Calculated properties

* bare hexagonal La2O3(0001) surface, C atom (in C2H6N; bonded to 3 H and N) of the adsorbed product of the step SiMe3(NMe2) → SiMe3* + NMe2*, adsorption density 0.83 nm⁻²: PBEsol ΔSCF on r²SCAN+rVV10 geometries (remark: not checked against measurements; the product may have lower forms; a little less sure, as it converged slowly) C 1s core-level shift relative to C bonded to 3 H and one N in gas-phase SiMe3(NMe2) -1.46 eV
* silicon dangling bond with two Si neighbors and one O neighbor, near the interface of a HfO2/SiO2 bilayer on Si(001), 0.5 Å into the Si from interface 4, the lower (001) face of Si against SiO2, total charge 0, reaction: Si-H + H2O → Si-OH + H2: r²SCAN + transition-state theory with a kT/h prefactor (remark: one path at one site in one model; more than one step, with one saddle converged; not checked against measurements) log10 of the ZPE-corrected forward rate constant in s⁻¹ at 125 °C -15.7, log10 of the ZPE-corrected forward rate constant in s⁻¹ at 400 °C -3.8
* rhombohedral yttrium oxyfluoride, Mg_{Y}: DD-RSH-CAM (remark: a further charge may be stable; this method missed its lab check) lowest stable charge state -1 e
* single Rh adatom on clean NiSi(010) (Pnma setting with b as the shortest axis): transition-state theory on r²SCAN+rVV10 (remark: this method missed its lab check on barriers; the thin slab distorts; the surface is metastable, as it has a lower form) surface-diffusion hop rate per path, second-lowest-barrier direction, 25 °C 8.8e-39 s⁻¹, surface-diffusion hop rate per path, second-lowest-barrier direction, 100 °C 1.5e-28 s⁻¹, surface-diffusion hop rate per path, second-lowest-barrier direction, 250 °C 6.9e-17 s⁻¹, surface-diffusion hop rate per path, second-lowest-barrier direction, 400 °C 2e-10 s⁻¹
* a-SiBCN (8 at.% H, Si28B24N54C8H10 supercell), reaction Si-N + H2O → Si-OH + H-N of one molecule with one Si-N bond, single representative site, Si-N length 1.71 Å, attacked Si coordination 3 N + 1 C, leaving N coordination 1 H + 2 Si, angles at N of 114 and 128 deg to the bond: r²SCAN+rVV10 (remark: the glass is a bond-switching model; this glass's gap and easiest reactions may be those of defects) zero-point correction ΔE_ZPE for the intact molecule adjacent to the bond before reaction (vs. isolated molecule and pristine glass) 0.07 eV
* bare Rh(111), Cl atom (bonded to 3 Rh of the surface) of the adsorbed product of the step TiCl4 → TiCl3* + Cl*, coverage 1.01 per nm²: RPBE ΔSCF on r²SCAN+rVV10 geometries (remark: not checked against measurements; the product may have lower forms) BE(Cl 2p3/2) + Φ(adsorbate-free surface) − BE(Cl 2p3/2, Cl bonded to Ti in TiCl4 gas) -2.33 eV
* 4H-SiC [P63mc], Re on C's site, on the 2a site with 4 Si neighbours at a mean 1.89 Å: r²SCAN Bader charge of the Re atom in charge state +3 -0.54 e, Bader charge of the Re atom in charge state +2 -1.05 e, Bader charge of the Re atom in charge state +1 -1.33 e, Bader charge of the Re atom in charge state 0 -1.61 e, Bader charge of the Re atom in charge state -1 -1.85 e
* SiF2CH3(ads) on PtSi(011) (b < a < c setting) with outermost Si layer: optB88-vdW//rev-vdW-DF2 (remark: the same calculation in rev-vdW-DF2 missed its lab check) E_f (vs. CH4(g), SiH4(g), HF(g), H2(g)) -3.45 eV
* C solute atom at the Σ9 (114) symmetric tilt grain boundary about the [1-10] axis in body-centred cubic Mo, A = 0.84 nm² per solute: RPBE (remark: only its sign in r2SCAN was checked against measurements) change in Griffith work of interfacial separation per solute atom (Rice-Wang, negative if embrittling), solute kept at the site where cleavage finds it 0.47 eV
* Si0.5Ge0.5(100)-(2×1) with the dangling bond of each dimer atom saturated by one Cl, B2H6 adsorbed, 1.22 nm² of surface per supercell: transition-state theory on optB88-vdW//r²SCAN+rVV10 (remark: not checked against measurements; one random arrangement of the alloy) log10 of the molecular desorption rate constant in s⁻¹ at 150 °C 12.3, log10 of the molecular desorption rate constant in s⁻¹ at 250 °C 12.7, log10 of the molecular desorption rate constant in s⁻¹ at 350 °C 12.9, log10 of the molecular desorption rate constant in s⁻¹ at 450 °C 13.0
* InGaZnO4 [P2/m], Li on Zn's site, Ga and Zn ordered in rows, charge +1, spin 1, about C1 symmetry, nucleus: Ga with 5 O at 1.85 to 2.10 Å, 1.98 Å from the atom with the most spin, mean of 2 alike: HSE06 ⁶⁹Ga quadrupolar coupling constant C_Q 22.7 MHz, EFG asymmetry parameter η 0.57, Voronoi spin population of the atom -0.010 electrons, s-orbital spin population in the atom's PAW sphere -0.004 electrons, PAW-sphere p spin population of the atom -0.009 electrons, N_d↑ − N_d↓ in the atom's PAW sphere -0.001 electrons
* non-crystalline Ga2O3, O atom (bonded to 3 Ga; 3.83 Å from the defect) at an O vacancy holding one H (charge +1; as H on metal; the missing O was bonded to 3 Ga; nearest metals Ga at 1.7 Å, Ga at 2.0 Å, Ga at 2.0 Å, Ga at 2.9 Å and Ga at 3.1 Å): HSE06 on r²SCAN geometries (remark: such values missed their lab check; a learned potential made the glass) ¹⁷O NMR quadrupolar coupling parameter C_Q 4.85 MHz
* β-ZrF4 (100) surface, ligand transfer F* + AlCl(CH3)2 → CH3* + AlFCl(CH3), which hands CH3 to a top Zr atom (originally bonded to 6 F; already with 2 CH3 in place of as many F), periodic surface cell, 1.54 nm² in area: HSE06-D3(BJ)//r²SCAN+rVV10 (remark: r2SCAN+rVV10 missed its lab check on barriers; a higher saddle may lie on the way; a lower path may exist; the barrier may be largely the molecule's release from another site; the saddle may be that of another motion; this method's largest rise lies between other states) E_a from the adsorbed state 2.05 eV, E_TS relative to the separated reactants 0.56 eV, reverse reaction barrier with an intermediate as the initial state 1.13 eV
* (111) surface of cubic bixbyite Y2O3, initially clean, following adsorption of 0.5 HCl nm⁻², periodic surface cell, 1.94 nm² in area: HSE06//r²SCAN+rVV10 highest occupied energy level in the top half of the slab with respect to vacuum -6.54 eV, LUMO level of the upper half of the slab relative to vacuum -1.79 eV
* reaction Ti(N(CH3)2)2Cl2* → Ti(N(CH3)2)Cl2* + N(CH3)2* on Si-terminated C54-TiSi2(111) precovered with 17.6 Si per nm², slab area 1.36 × 10⁻¹⁴ cm² per cell: rev-vdW-DF2 (remark: this method missed its lab check on clean surfaces' barriers; the surface itself rearranges; the layer rearranges into a lower form than its reference; the layer has a lower arrangement that the search missed; the saddle has no imaginary mode on a rigid slab; counts from the reactant's rearranged layer; the search may have missed a lower arrangement of the layer; DFT didn't follow the whole path) reaction barrier measured from the adsorbed reactant 0.05 eV, reverse barrier referenced to the products adsorbed separately 1.59 eV
* gaseous IrHCl2, name: dichlorohydridoiridium: r²SCAN-D4//ωB97X-D3(BJ) (remark: the singlet is spin-contaminated, so the true gap is probably about twice this) ΔE(triplet → singlet) excluding zero-point energy 0.22 eV